Computed values

Compound  Symmetry  Functional  Permittivity at 633 nm (ε1)  Permittivity at 633 nm (ε2)
Sc3CBi  No. 63  r2SCAN meta-GGA  7.8  11
Hf4Rh7Si6  Im-3m  r2SCAN meta-GGA  12  34
Sr2CaCu4O8  No. 65  r2SCAN meta-GGA  0.27  5.1
Sc6CSe5  C2/m  r2SCAN meta-GGA  1.9  4.3
CaNi6Cu6  Immm  r2SCAN meta-GGA  -6.3  18
Sr3Ir4Ge4  I-43m  r2SCAN meta-GGA  3.0  11
La3Ga4Cl  No. 140  r2SCAN meta-GGA  4.1  20
La2RuIn8  No. 123  r2SCAN meta-GGA  -8.4  23
NbNiZn2  P4/mmm  r2SCAN meta-GGA  2.3  12
Ti3SnCN  No. 164  r2SCAN meta-GGA  -1.7  19
La2MgAu4Si3  No. 115  r2SCAN meta-GGA  5.2  16
CaAu6Sb2  C2/m  r2SCAN meta-GGA  -5.6  21